According to PBEsol+DMFT, a neutral Pd vacancy (site 2 of 5) in HfMnPd14 (P4/mmm) (32-atom cell) (remark: doubtful: differences from other cells or methods may come from unequal k-meshes, smearings or other settings) has a largest screened d-shell local moment in the paramagnetic phase of 4.076 μ_B and a highest instantaneous on-site magnetic moment of the d electrons of 4.158 μ_B. According to HSE, a hexagonal As2SiTi3Zr3(10-10) slab (P-62m) (12.0-Å-thick slab) has a calculated VBM–CBM gap of 0.00 eV.